Calculated properties

Formula & Space group & Case & Theory & Remark & Result & lab value \\
\hline
TaInSe$_2$ (11$\bar{2}$0) surface & P$\bar{6}$m2 & film 6.8 angstroms in thickness & GGA-PBEsol & - & work function 4.3 eV & - \\
AlVC$_2$ & P6$_3$mc & - & GGA-PBEsol & - & formation energy 0.2 eV per atom & - \\
zinc-blende SiGe & F-43m & (110) surface, 3.9 Å film, hydrogen-capped & PBE0@PBE & - & calculated smallest direct gap 3.541 eV & - \\
periclase (MgO) & - & (110) slab, film 10.4 angstroms in thickness & HSE06@PBE & - & calculated band gap 3.7 eV & bulk MgO (rocksalt, Fm-3m): band gap = 7.77 eV (300 K) \\
ordered Ga$_{0.5}$Al$_{0.5}$Bi (11$\bar{2}$0) surface & P3m1 & film 11.2 angstroms in thickness & PBE+D3 & doubtful: it includes the strain energy of another functional's geometry & surface energy 0.5 J/m² & - \\
InGa2Al3As2P4 & P1 & neutral In-on-Al antisite (site 3 of 3), 36-atom cell, from the pure elements & MACE-MPA-0 (machine-learned potential) & - & formation energy 0.7 eV & - \\
InGaPAs & Cm & Se substituting for As (site 3 of 3), 16.7% Se & PBE+D3(BJ) & - & calculated widest gap near the Fermi level 0.350 eV; calculated gap between filled and empty levels 0.000 eV & - \\
BeZnO$_2$ (110) surface & I$\bar{4}$2d & film 4.6 angstroms in thickness & DFT-LDA & - & electron affinity 3.8 eV & - \\
Mg$_3$Zn$_3$SSe$_5$ (010) surface & Cm & film 18.5 angstroms in thickness & r2SCAN meta-GGA & - & ionization potential 6.3 eV & - \\
YAuPb & - & (110)-oriented film, around 10 Å in thickness & r2SCAN meta-GGA & doubtful & work function 3.7 eV & - \\
ordered Mg$_{0.8}$Cd$_{0.2}$O (010) surface & Immm & film 4.3 angstroms in thickness & DFT-LDA & - & mean distance to the nearest neighbour 2.103 Å; distance between the film's outermost nuclei 2.682 Å; shortest distance between two atoms 2.066 Å & - \\
ordered Sn$_{0.375}$Si$_{0.125}$Ge$_{0.5}$ & P$\bar{4}$3m & - & GFN1-xTB (tight binding) & - & volume 27 Å³ per atom & - \\